{"compound": "Cd2Ru(CN)6", "space_group": "P-31m", "system": "electrons", "method": "r²SCAN + SOC", "highest power factor over relaxation time (with a coefficient of at least 100 microvolt per K, 300 K) [×10¹⁰ W/(m K² s)]": 3.5}
{"compound": "K4BeP2", "space_group": "R-3m", "system": "holes", "method": "r²SCAN + SOC", "highest power factor over relaxation time (300 K) [×10¹⁰ W/(m K² s)]": 17, "highest power factor over relaxation time (600 K) [×10¹⁰ W/(m K² s)]": 19, "highest power factor over relaxation time (900 K) [×10¹⁰ W/(m K² s)]": 18}
{"compound": "BaCu2P4", "space_group": "Fddd", "system": "holes", "method": "HSE06 + SOC", "highest power factor over relaxation time (300 K) [×10¹⁰ W/(m K² s)]": 5.4, "highest power factor over relaxation time (600 K) [×10¹⁰ W/(m K² s)]": 14, "highest power factor over relaxation time (900 K) [×10¹⁰ W/(m K² s)]": 23}
{"compound": "KSe3", "space_group": "C2", "system": "holes", "method": "HSE06 + SOC", "highest power factor over relaxation time (300 K) [×10¹⁰ W/(m K² s)]": 4.1, "highest power factor over relaxation time (600 K) [×10¹⁰ W/(m K² s)]": 12, "highest power factor over relaxation time (900 K) [×10¹⁰ W/(m K² s)]": 20}
{"compound": "Al3O3N", "space_group": "R-3m", "system": "electrons", "method": "r²SCAN + SOC", "highest power factor over relaxation time (300 K) [×10¹⁰ W/(m K² s)]": 2.6, "highest power factor over relaxation time (600 K) [×10¹⁰ W/(m K² s)]": 7.1, "highest power factor over relaxation time (900 K) [×10¹⁰ W/(m K² s)]": 13}
{"compound": "YPd2Bi", "space_group": "Fm-3m", "system": "holes", "method": "r²SCAN + SOC", "remark": "The undoped crystal's own electrons and holes change the coefficient by 10 μV/K or more up to 10²¹ per cm³ at 300 K, up to 10²¹ at 600 K and up to 10²¹ at 900 K, and the second set's often at heavier doping and lower temperature too. Those values hang on the overlap, and on giving electrons and holes the same relaxation time. HSE06 gives these bands no gap", "highest power factor over relaxation time (300 K) [×10¹⁰ W/(m K² s)]": 3.6, "highest power factor over relaxation time (600 K) [×10¹⁰ W/(m K² s)]": 6.9, "highest power factor over relaxation time (900 K) [×10¹⁰ W/(m K² s)]": 6.4}
{"compound": "AgTaS3", "space_group": "Cmcm", "system": "holes", "method": "r²SCAN + SOC", "remark": "The undoped crystal's own electrons and holes change the coefficient by 10 μV/K or more up to 10¹⁹ per cm³ at 300 K, up to 10²⁰ at 600 K and up to 10²⁰ at 900 K, and the second set's often at heavier doping and lower temperature too. Those values hang on the gap, and on giving electrons and holes the same relaxation time. r2SCAN usually makes a gap too narrow. HSE06 gives these bands a gap of 0.41 eV", "highest power factor over relaxation time (with a coefficient of at least 100 microvolt per K, 900 K) [×10¹⁰ W/(m K² s)]": 19}
{"compound": "MgP2", "space_group": "Cmce", "system": "electrons", "method": "HSE06 + SOC", "highest power factor over relaxation time (with a coefficient of at least 100 microvolt per K, 300 K) [×10¹⁰ W/(m K² s)]": 1.8, "highest power factor over relaxation time (with a coefficient of at least 100 microvolt per K, 600 K) [×10¹⁰ W/(m K² s)]": 18}
{"compound": "wolframite-type GaTaO4", "system": "electrons", "method": "HSE06 + SOC", "highest power factor over relaxation time (300 K) [×10¹⁰ W/(m K² s)]": 14, "highest power factor over relaxation time (600 K) [×10¹⁰ W/(m K² s)]": 37, "highest power factor over relaxation time (900 K) [×10¹⁰ W/(m K² s)]": 57}
{"compound": "YAgW2O8", "space_group": "C2/m", "system": "holes", "method": "r²SCAN + SOC", "highest power factor over relaxation time (300 K) [×10¹⁰ W/(m K² s)]": 10, "highest power factor over relaxation time (600 K) [×10¹⁰ W/(m K² s)]": 11, "highest power factor over relaxation time (900 K) [×10¹⁰ W/(m K² s)]": 10}
{"compound": "BiIn3S4", "space_group": "Cc", "system": "electrons", "method": "HSE06 + SOC", "highest power factor over relaxation time (300 K) [×10¹⁰ W/(m K² s)]": 2.2, "highest power factor over relaxation time (600 K) [×10¹⁰ W/(m K² s)]": 5.8, "highest power factor over relaxation time (900 K) [×10¹⁰ W/(m K² s)]": 10}
{"compound": "schiavinatoite (NbBO4)", "system": "electrons", "method": "HSE06 + SOC", "highest power factor over relaxation time (300 K) [×10¹⁰ W/(m K² s)]": 19, "highest power factor over relaxation time (600 K) [×10¹⁰ W/(m K² s)]": 34, "highest power factor over relaxation time (900 K) [×10¹⁰ W/(m K² s)]": 40}